Calculated properties

Within transition-state theory on HSE06-D3(BJ)//r2SCAN+rVV10, the ligand transfer F* + SiHCl(CH3)2 → Cl* + SiHF(CH3)2, which hands Cl to a top Ca atom (originally bonded to 7 F) on CaF₂(111) (surface unit cell of 1.52 nm²) (remark: r2SCAN+rVV10 missed its lab check on barriers; a barrierless path may exist; a lower path may exist) is found to have a log10 of the reaction rate per free site (s⁻¹) from the gas at 1 Torr and 150 °C of -1.0, a log10 of the reaction rate per free site (s⁻¹) from the gas at 1 Torr and 250 °C of -0.7, a log10 of the reaction rate per free site (s⁻¹) from the gas at 1 Torr and 350 °C of -0.5, a log10 of the unimolecular rate constant in s⁻¹ at 150 °C, adsorbed state to transition state of 4.7, a log10 of the unimolecular rate constant in s⁻¹ at 250 °C, adsorbed state to transition state of 6.0 and a log10 of the unimolecular rate constant in s⁻¹ at 350 °C, adsorbed state to transition state of 6.9.
The vacancy-Sb pair (V_Sn–Sb_Sn) in rutile tin(IV) oxide (global-minimum configuration found for each charge state) was studied in r²SCAN (remark: the supercell may bias an open shell's anisotropy; not checked against measurements), where its lowest eigenvalue of the elastic dipole tensor in charge state -2, with the Fermi level at the VBM (positive for lattice expansion) equals 0.9 eV, its intermediate principal value of the elastic dipole tensor (positive = expansive) for charge state -2, Fermi level at the VBM equals 4.3 eV and its maximum eigenvalue of the elastic dipole tensor P_ij for q = -2 and E_F = E_VBM (positive = expansive) equals 8.6 eV.
Within RPBE at r2SCAN's lattice, the F-B pair (F_O–B_Be) in wurtzite beryllium monoxide (C1-symmetric defect with net charge -1) is found to have an average distance between the defect B atom and 2 neighboring O atoms of 1.541 Å and an average distance between the defect F atom and 2 neighboring Be atoms of 1.588 Å.
Within HSE06 on r2SCAN+rVV10 geometries, a bilayer of GaSe-type In2SSe (S-In-In-Se from the bottom) in AbbA BccB stacking (sites labeled bottom to top, uppercase for anions and lowercase for cations) (remark: not checked against measurements) is found to have a VBM relative to the vacuum level above (at 0.19 of the way from Γ to K) of -6.221 eV, a VBM weight on layer 1 from the bottom of 62 %, a VBM weight on layer 2 from the bottom of 38 %, a zone-center conduction-band minimum (CBM) measured from the upper-surface vacuum level of -4.186 eV, a layer-projected weight of the conduction band minimum (CBM) on layer 1 from the bottom of 33 % and a layer-projected weight of the conduction band minimum (CBM) on layer 2 from the bottom of 67 %.
AlH(CH3) adsorbed on Al/Ni-terminated NiAl(110) precovered with 2.4 acac per nm² (1.64 nm² cell, acac: acetylacetonate) was studied in rev-vdW-DF2, where its minimum adsorbate–surface Al–Ni distance equals 2.40 Å, its nearest-neighbor distance from adsorbate Al to surface Al equals 2.79 Å, its minimum adsorbate–surface H–Ni distance equals 1.56 Å, its aluminum–carbon bond length in the adsorbate equals 1.97 Å, its carbon–hydrogen bond length in the adsorbate equals 1.10 Å and its aluminum–hydrogen bond length in the adsorbate equals 1.88 Å.
Within HISS, N on O's site near the interface of Al2O3 on Al0.25Ga0.75N(0001) (4.7 Å into the amorphous Al2O3 from interface 1, the Ga face, (0001), of Al0.25Ga0.75N against Al2O3, at a site bonded to 3 Al, Fermi level at the VBM of Al0.25Ga0.75N, against N2 molecules and O2 molecules) (remark: one site in one model; not checked against measurements) is found to have a formation energy of the 0 charge state of 5.31 eV and a formation energy of the -1 charge state of 7.24 eV.
Within HSE, Pd at the Zr position (Pd_Zr) in baddeleyite (zirconium(IV) oxide) (net spin moment: 0 μB for charge -2, 1 μB for charge -3) (remark: such energies were too low in their lab check) is found to have a vertical optical transition energy for electron ionization at q = -3 of 2.41 eV.
The reaction La(C2H5)3* → La vacancy + La(C2H5)3(g) at a top La atom (originally bonded to 8 Cl) on LaCl₃(101̄0) (surface unit cell of 1.96 nm²) was studied in RPBE//r2SCAN+rVV10 (remark: not checked against measurements), where its energy required for desorption of the etch product equals 1.03 eV.